Calculated properties

MgO2Zn (P4/nmm); HSE06; enthalpy of formation: -2.10 eV/atom
Hg10SSeTe8 (P1), P substituting for Te (site 7 of 8), 1 in 16; PBEsol; substitution energy E_sub: 0.79 eV